According to HSE06, one N atom replacing one O atom in a-InGaZnO₄ (averaged over sites) (remark: a learned potential made the glass; not checked against measurements, and a related check on crystals missed) has a (1+/1-) level relative to the valence band maximum of 1.55 eV.

At the r2SCAN level, Sc on Ga's site next to a vacancy of Ga in wurtzite GaN (P63mc) (net spin 2 μB at charge -1 and 1 μB at charge -2) (remark: this method missed its lab check) shows a (1-/2-) level relative to the valence band maximum of 1.32 eV and a (1-/2-) level's depth below the conduction band minimum of 1.04 eV.

At the r2SCAN level, a silver interstitial in β-Si₃N₄ (minimum-energy configuration at every charge state) (remark: not checked against measurements) shows a (1+/0) level relative to the valence band maximum of 3.78 eV, a d(ET − EV)/dp, +1/0 level of 6 meV/GPa and a pressure derivative of the (+1/0) level depth below the conduction-band minimum of 8 meV/GPa.

According to HSE06, Cu on C's site in C (Fd-3m) (in its lowest form at each charge) has a (0/1-) level relative to the valence band maximum of 2.72 eV, a d(ET − EV)/dp, 0/-1 level of 2 meV/GPa and a pressure derivative of the (0/-1) level depth below the conduction-band minimum of 3 meV/GPa.

According to r2SCAN, a substitutional tungsten impurity at the hafnium site adjacent to a vacancy on the oxygen sublattice in m-HfO₂ (minimum-energy configuration at every charge state) (remark: not checked against measurements) has a (1+/0) level relative to the valence band maximum of 3.03 eV, a d(ET − EV)/dp, +1/0 level of 10 meV/GPa and a pressure derivative of the (+1/0) level depth below the conduction-band minimum of -5 meV/GPa.

At the HISS level, a vacancy of In in zinc-blende InP (F-43m) (net spin 1 μB at charge 0 and 2 μB at charge -1, in a metastable form at charge 0) (remark: the same atoms are lower as another defect; may be a broken-symmetry spin state; the spin is unsure; this method missed its lab check) shows a (0/1-) level relative to the valence band maximum of 0.65 eV and a (0/1-) level's depth below the conduction band minimum of 1.08 eV.

According to HSE06, interstitial Au in alpha-quartz SiO2 (P3221) (remark: a lower state may be missing; spin-orbit coupling matters here, and is left out; less sure for a partly filled d or f shell; the host's gap may be too narrow; this method missed its lab check) has a (1+/1-) level relative to the valence band maximum of 5.07 eV and a (1+/1-) level's depth below the conduction band minimum of 2.75 eV.

According to HSE06, a substitutional titanium impurity at the gallium site in zinc-blende GaAs (N↑ − N↓ equivalent to 0 μB at q = +1 and 1 μB at q = 0) has a (1+/0) level relative to the valence band maximum of 0.29 eV and a (1+/0) level's depth below the conduction band minimum of 1.06 eV. Experiment gives GaAs (F-43m) a defect level above the valence band of 0.6 eV (for Ti, donor, Ti3+/Ti4+, Ga site, capacitance spectroscopy) and a defect level below the conduction band of 1 eV (for Ti, donor, substitutional, DLTS and capacitance transient).

According to HSE06, a substitutional carbon impurity at the zirconium site in ordered Hf₀.₅Zr₀.₅O₂ (P1̄) (atomically ordered alloy) (remark: a charge may not be stable; the carriers may be the host's own; the host's gap may be too narrow) has a (4+/3+) level relative to the valence band maximum of 0.27 eV and a (4+/3+) level's depth below the conduction band minimum of 5.18 eV.

At the HSE06 level, interstitial C in α-Al2O3 (R-3c) (net spin 0 μB at charge +2 and 1 μB at charge +1, in a metastable form at charge +2) (remark: the same atoms are lower as another defect; one charge is never the lowest (negative U)) shows a (2+/1+) level relative to the valence band maximum of 4.12 eV and a (2+/1+) level's depth below the conduction band minimum of 4.00 eV.

According to dielectric-dependent range-separated hybrid r2SCAN, the in-layer C interstitial defect in free-standing ML 2H-MoTe₂ (remark: such values missed their lab check) has a (2+/1+) level relative to the valence band maximum of 0.10 eV, a (2+/1+) level's depth below the conduction band minimum of 1.80 eV, an ε(+2/+1) − E_vac of -5.29 eV, a (1+/0) level relative to the valence band maximum of 0.46 eV, a (1+/0) level's depth below the conduction band minimum of 1.45 eV and an ε(+1/0) − E_vac of -4.94 eV.

At the HSE06 level, Ge on In's site beside a vacancy of Se in free-standing monolayer InSe (remark: such values missed their lab check) shows a (1+/0) level relative to the valence band maximum of 1.07 eV, a (1+/0) level's depth below the conduction band minimum of 1.19 eV, an ε(+1/0) − E_vac of -5.36 eV, a (0/1-) level relative to the valence band maximum of 1.56 eV, a (0/1-) level's depth below the conduction band minimum of 0.71 eV and an ε(0/-1) − E_vac of -4.87 eV.